First-principles data

| formula | symmetry | case | functional | remark | result |
|---|---|---|---|---|---|
| [Pd(OH)₆]²⁻ in aqueous solution | - | octahedral, spin multiplicity 1 | B3LYP-D4/C-PCM with no outer waters | - | bond length from Pd to hydroxide 2.009 Å |
| vitreous Al₂O₃ | - | one He atom | transition-state theory on rev-vdW-DF2 on r2SCAN+rVV10 geometries | not checked against measurements; a learned potential made the glass; uncertain by an order of magnitude or more; a real film may be far more permeable | log10 of the permeability in mol/(m s Pa) (dilute gas, 25 °C, median over 5 cells) -41.8; log10 of the permeability in mol/(m s Pa) (dilute gas, 200 °C, median over 5 cells) -31.4; log10 of the permeability in mol/(m s Pa) (dilute gas, 400 °C, median over 5 cells) -26.1 |
| MeOH adsorbed on hydroxylated monoclinic HfO2(-111), with 2.3 terminal OH and 2.3 bridging OH per nm² | - | coverage 0.76 × 10¹⁴ cm⁻², molecular state | rev-vdW-DF2//r2SCAN+rVV10 | not checked against measurements | adsorption energy (negative if bound) -1.28 eV |
| gaseous i-Si4H10 | - | name: isotetrasilane | B2GP-PLYP-D3(BJ)//ωB97X-D3(BJ) | - | vertical ionization energy 9.80 eV; adiabatic ionization energy 8.91 eV |
| alpha-AlF₃ (01-12), 5-fold coordinated site | - | reaction AlH2* + F* + H2(g) → AlH3* + HF(g) at a top Al atom (originally bonded to 5 F), surface area of 1.92 nm² per cell | ωB97M-V//r2SCAN+rVV10 | not checked against measurements | reaction energy of the ligand's uptake 2.30 eV |
| the gas-phase dissociative electron attachment e⁻ + CH2=CF → CH2C⁻ + F | - | parent molecule: 1-fluorovinyl radical | PBE0-D3(BJ)//ωB97X-D3(BJ) | not checked against measurements | thermochemical threshold energy at 0 K 3.51 eV |
| HfZrO₄ (HZO) | Pc | Al_Zr–Si_Hf center, polar orthorhombic phase, Hf and Zr in alternate (001) planes, charge -1, atom: O with 1 Si at 1.77 Å, 1 Zr at 2.10 Å and 1 Hf at 2.26 Å, 1.8 Å from the defect | HSE06 ΔSCF on r2SCAN geometries | such values missed their lab check | core-level O 1s binding-energy shift (relative to the same site in the perfect crystal) -0.65 eV; core-level O 1s binding-energy shift (relative to the mean over O's sites in the perfect crystal) -0.42 eV |
| CNC(CH3)NC adsorbed on Co/Si-terminated CoSi(100) | - | - | rev-vdW-DF2 | - | net Bader charge on the adsorbate -0.48 e; work function change on adsorption (one adsorbate per 1.17 nm²) -0.63 eV; highest harmonic wavenumber of the adsorbate 3059 cm-1 |
| Al in place of Sc at the Al₃Sc(111) / TaN(0001) (WC-type, Ta-terminated) coincidence interface | - | most favourable site, a single antisite atom per 0.87 nm², 1:4 in-plane cell ratio, misoriented by 0°, TaN strained -1.6%/-1.6% | r²SCAN | an idealized interface, with no sites tried inside the TaN | shortest Al-Ta distance from the antisite atom 2.85 Å; shortest Al-Al distance from the antisite atom 2.86 Å; shortest Al-N distance from the antisite atom 3.79 Å; Voronoi volume of the Al antisite atom 16.8 Å³ |
| gaseous CHBrI | - | name: bromoiodomethyl radical | PBE0-D3(BJ)//ωB97X-D3(BJ) | not checked against measurements | vertical ionization energy 8.08 eV; vertical electron affinity 0.68 eV; adiabatic electron affinity 1.66 eV; anion vertical detachment energy 2.60 eV |
| gaseous In(EtCp)Me2⁺ | - | doublet, rearranged, cation of: (ethylcyclopentadienyl)dimethylindium | ωB97X-D3(BJ) | - | zero-point energy 5.746 eV |
| 2H-MoSe2 (P63/mmc) with V on 12.5% of the Mo sites (2.0×10²¹ cm⁻³) | - | bulk layered crystal, periodic array of neutral dopants, at the undoped r2SCAN+rVV10 lattice, no spin-orbit coupling | HSE06 on r2SCAN+rVV10 geometries | not checked against measurements | calculated band gap of the undoped host 1.388 eV |
| the reaction CH3NCH* → CH3N* + CH* on Al-terminated θ-CuAl2(001) | - | - | rev-vdW-DF2 | - | C-N distance in the transition state (breaking bond) 2.13 Å; magnitude of the transition state's imaginary frequency (rigid slab) 403 cm-1; net Bader charge on the adsorbate in the transition state -2.70 e; zero-point correction to the forward barrier -0.08 eV |
| HfSi (hafnium monosilicide) | Pnma | point defect Cᵢ | r²SCAN | not checked against measurements | formation energy relative to that of C's most stable site (extreme Hf-rich limit, where a native defect costs no energy) 2.10 eV; formation energy relative to that of C's most stable site (extreme Si-rich limit, where a native defect costs no energy) 0.00 eV; formation energy relative to that of C's most stable site (chemical potentials midway between their two extremes) 0.13 eV |
| otherwise hydrogen-terminated Si(110) surface | - | band of the bend of SiH bonded to three Si (mixed with the twist of SiH2 bonded to C and Si; 5 modes per cell) at the reacting site before the step SiH2CH3* → SiH* + CH4(g) (at two bonded surface atoms (Si-SiH2CH3 and Si-H)), in-plane cell area of 1.3 nm² | r2SCAN+rVV10 | - | harmonic wavenumber (intensity-weighted mean) 624 cm-1; harmonic wavenumber with D in place of H 466 cm-1 |
| gas-phase BClI₂ fragmenting into BClI and atomic iodine | - | - | B2GP-PLYP-D3(BJ)//ωB97X-D3(BJ) | not checked against measurements | bond dissociation energy at 0 K 3.36 eV |
| zinc-blende GaP | F-43m | Cl on P's site, charge +2, no free-carrier scattering, 1e20 defects/cm³ | PBEsol (partly with r2SCAN force constants) + T-matrix and Boltzmann transport | the same calculation in r2SCAN missed its lab check on dopants that give free carriers | lattice thermal conductivity at 300 K (with only the defect's mass change) 96.3 W/(m K) |
| HCN adsorbed on Si-terminated NiSi2(111) | - | - | r2SCAN+rVV10//rev-vdW-DF2 | the same calculation in rev-vdW-DF2 missed its lab check on binding energies | harmonic free energy of adsorption at 10 Pa (200 °C) 0.36 eV; harmonic free energy of adsorption at 10 Pa (300 °C) 0.61 eV; harmonic free energy of adsorption at 10 Pa (400 °C) 0.86 eV |
| CoSi₂ (cobalt disilicide) | Fm-3m | Ti in solid solution, rich limits from the elemental reference phases or the onset of spontaneous vacancy formation, neglecting secondary compound phases | optB86b-vdW on r2SCAN geometries | the same calculation in r2SCAN missed its lab check; this route is in doubt | equilibrium activation energy of diffusion by Co vacancies, from its most stable site (Co-rich) 6.51 eV; equilibrium activation energy of diffusion by Co vacancies, from its most stable site (Si-rich) 3.83 eV |
| gaseous Nb(NtBu)Br | - | name: bromo(tert-butylimido)niobium | binary-encounter-Bethe (BEB) theory on Hartree-Fock orbitals with an ωB97M-V threshold | not checked against measurements; Hartree-Fock's electronic state may differ from DFT's | peak total electron-impact ionization cross section 21.5 Å²; electron energy at the peak of the ionization cross section 70 eV |
| amorphous SiO2 with 4.1 OH per nm² | - | reaction Ru(dmbd)(CO)3 → Ru(dmbd)(CO)2* + CO (Ru(dmbd)(CO)3 = tricarbonyl(2,3-dimethylbutadiene)ruthenium) at a full inhibitor layer of bis(dimethylamino)dimethylsilane (bound by SiMe2(NMe2)2 + H* → SiC4H12N* + C2H7N; 2.1 per nm²), 1.45 nm² cell, gas at 10 Pa | transition-state theory on r2SCAN+rVV10 | not checked against measurements; one patch of a glass that a learned potential made; the slab has a lower form; with estimated vibrations | log10 of the prefactor of the reaction from the adsorbed state in s⁻¹ (250 °C) 11.1; log10 of the rate constant of the reaction from the adsorbed state in s⁻¹ (250 °C) -10.0 |
| gas-phase reaction Al(CH3)3 + SiH(OSiH3)3 → AlH(CH3)2 + Si(CH3)(OSiH3)3 | - | second reactant: a molecular model of a hydride; surface modeled: silica | ωB97M-V//ωB97X-D3(BJ) | not checked against measurements | activation enthalpy at 298 K (from separated reactants, singlet path) 73.9 kJ/mol |
| all-amorphous HfO₂-on-In₃GaZn₂O₈ stack | - | O atom (bonded to 2 Hf at 2.01 to 2.04 Å and 1 Zn at 2.08 Å; 4.9 Å from the defect's centre; 1.4 Å into the amorphous HfO2 from the interface) at an O vacancy (charge 0; 4.4 Å into the amorphous HfO2 from the interface) in a stack | r2SCAN ΔSCF on HSE06 geometries | atoms' shifts narrowly missed their lab check; one small model of the interface; includes this model's interface dipole | core-level O 1s binding-energy shift (relative to the mean line inside the amorphous In3GaZn2O8 without the defect) -0.85 eV |
| electron-impact cracking of CF₃CH₂OCF₂CHF₂ gas to CHF₂CF₂OCH₂⁺ + CF₃ + 2e⁻ | - | parent molecule: 1,1,2,2-tetrafluoroethyl 2,2,2-trifluoroethyl ether | B2GP-PLYP-D3(BJ)//ωB97X-D3(BJ) | this method's mean absolute error is over its lab check's limit | thermochemical threshold energy at 0 K 11.79 eV |